Compound & Case & Functional & net spin magnetization summed over all Mg sites [electrons] & net spin magnetization summed over all O sites [electrons] & net spin magnetization summed over all Os sites [electrons] \\
\hline
MgO & Os$_{Mg}$ defect, charge +1, spin 1/2, about D4h symmetry & r2SCAN on HSE06 geometries & 0.01 & 0.23 & 0.76 \\